First-principles data

Compound  Symmetry  Theory  Mean distance from the Mn site to its 14 nearest neighbours [Å]
FeCo₂Mn  C2/m, #12  PBEsol  2.582